Calculated properties

Formula; Space group; System; Theory; Result
cubic SrSn3Se4; Pm-3m, #221; start: HSE06; G0W0@HSE06 with spin-orbit coupling; "energy margin of the topological classification (G0W0) 0.01 eV; signed inversion gap at the G0W0 level (negative when bands are inverted) -0.16 eV; lasting inversion energy from one-shot GW -0.01 eV"
orthorhombic LiCdBi; Pnma, #62; start: r²SCAN; G0W0's levels and their symmetry (from r2SCAN, with HSE06's spin-orbit coupling); "energy margin of the topological classification (G0W0) 0.68 eV; signed inversion gap at the G0W0 level (negative when bands are inverted) -0.68 eV"
HfRhAs; Pnma; start: HSE06; G0W0@HSE06 with spin-orbit coupling; "energy margin of the topological classification (G0W0) 0.35 eV; signed inversion gap at the G0W0 level (negative when bands are inverted) -2.10 eV; lasting inversion energy from one-shot GW -0.35 eV"
orthorhombic SbAs; Pbam, #55; start: HSE06; G0W0@HSE06 with spin-orbit coupling; "energy margin of the topological classification (G0W0) 0.14 eV; signed inversion gap at the G0W0 level (negative when bands are inverted) 0.14 eV; lasting inversion energy from one-shot GW 0.14 eV"
PoTeSe; P-3m1; start: HSE06; G0W0@HSE06 with spin-orbit coupling; "energy margin of the topological classification (G0W0) 0.25 eV; signed inversion gap at the G0W0 level (negative when bands are inverted) -0.27 eV"
Li2AuSb; F-43m; start: HSE06; G0W0@HSE06 with spin-orbit coupling; "energy margin of the topological classification (G0W0) 0.48 eV; signed inversion gap at the G0W0 level (negative when bands are inverted) -0.64 eV; lasting inversion energy from one-shot GW -0.48 eV"
tetragonal Ag2HgGeTe4; I-4, #82; start: HSE06; G0W0@HSE06 with spin-orbit coupling; "energy margin of the topological classification (G0W0) 0.43 eV; signed inversion gap at the G0W0 level (negative when bands are inverted) 0.43 eV"
orthorhombic HfSe; Pnma, #62; start: HSE06; G0W0@HSE06 with spin-orbit coupling; "energy margin of the topological classification (G0W0) 1.51 eV; signed inversion gap at the G0W0 level (negative when bands are inverted) 1.51 eV; lasting inversion energy from one-shot GW 1.51 eV"
rhombohedral Sn3Sb2Te6; R-3m, #166; start: HSE06; G0W0@HSE06 with spin-orbit coupling; "energy margin of the topological classification (G0W0) 0.51 eV; signed inversion gap at the G0W0 level (negative when bands are inverted) -0.51 eV; lasting inversion energy from one-shot GW -0.51 eV"
Bi2Sb2Po2Te; R-3m; start: HSE06; G0W0@HSE06 with spin-orbit coupling; "energy margin of the topological classification (G0W0) 0.47 eV; signed inversion gap at the G0W0 level (negative when bands are inverted) -1.16 eV; lasting inversion energy from one-shot GW -0.47 eV"
Hg2Se; R-3m; start: HSE06; G0W0@HSE06 with spin-orbit coupling; energy margin of the topological classification (G0W0) 0.25 eV
HfPdGe; Pnma; start: HSE06; G0W0@HSE06 with spin-orbit coupling; "energy margin of the topological classification (G0W0) 1.32 eV; signed inversion gap at the G0W0 level (negative when bands are inverted) -2.03 eV; lasting inversion energy from one-shot GW -1.32 eV"
hexagonal BeCdSn2As2; P63mc, #186; start: HSE06; G0W0@HSE06 with spin-orbit coupling; "energy margin of the topological classification (G0W0) 0.44 eV; signed inversion gap at the G0W0 level (negative when bands are inverted) -1.21 eV; lasting inversion energy from one-shot GW -0.44 eV"
hexagonal Ba2Ge; P-62m, #189; start: HSE06; G0W0@HSE06 with spin-orbit coupling; "energy margin of the topological classification (G0W0) 0.62 eV; signed inversion gap at the G0W0 level (negative when bands are inverted) -0.62 eV"
ZnSnAs2; R3m; start: r²SCAN; G0W0's levels and their symmetry (from r2SCAN, with HSE06's spin-orbit coupling); "energy margin of the topological classification (G0W0) 0.17 eV; signed inversion gap at the G0W0 level (negative when bands are inverted) -0.17 eV"
HgIn2GeAs4; I-42m; start: HSE06; G0W0@HSE06 with spin-orbit coupling; "energy margin of the topological classification (G0W0) 0.04 eV; signed inversion gap at the G0W0 level (negative when bands are inverted) -0.04 eV"
InSn3Sb; C2/m; start: HSE06; G0W0@HSE06 with spin-orbit coupling; "energy margin of the topological classification (G0W0) 0.45 eV; signed inversion gap at the G0W0 level (negative when bands are inverted) -0.45 eV; lasting inversion energy from one-shot GW -0.45 eV"
tetragonal ZnSnBi2; I-42d, #122; start: HSE06; G0W0@HSE06 with spin-orbit coupling; energy margin of the topological classification (G0W0) 0.03 eV
rhombohedral Pb2PoS; R-3m, #166; start: HSE06; G0W0@HSE06 with spin-orbit coupling; "energy margin of the topological classification (G0W0) 0.38 eV; signed inversion gap at the G0W0 level (negative when bands are inverted) -0.40 eV; lasting inversion energy from one-shot GW -0.38 eV"
cubic GaGe14Sb; F-43m, #216; start: HSE06; G0W0@HSE06 with spin-orbit coupling; "energy margin of the topological classification (G0W0) 0.24 eV; signed inversion gap at the G0W0 level (negative when bands are inverted) 0.24 eV; lasting inversion energy from one-shot GW 0.24 eV"
orthorhombic GaGe3Sb; Imma, #74; start: r²SCAN; G0W0's levels and their symmetry (from r2SCAN, with HSE06's spin-orbit coupling); "energy margin of the topological classification (G0W0) 0.39 eV; signed inversion gap at the G0W0 level (negative when bands are inverted) -0.39 eV"
ZnInSbTe; R3m; start: HSE06; G0W0@HSE06 with spin-orbit coupling; "energy margin of the topological classification (G0W0) 0.19 eV; signed inversion gap at the G0W0 level (negative when bands are inverted) -0.19 eV; lasting inversion energy from one-shot GW -0.19 eV"
BaSr3Ag4Bi4; C2/m; start: HSE06; G0W0@HSE06 with spin-orbit coupling; "energy margin of the topological classification (G0W0) 0.55 eV; signed inversion gap at the G0W0 level (negative when bands are inverted) -0.66 eV; lasting inversion energy from one-shot GW -0.55 eV"
tetragonal WSi2; I4/mmm, #139; start: HSE06; G0W0@HSE06 with spin-orbit coupling; energy margin of the topological classification (G0W0) 0.26 eV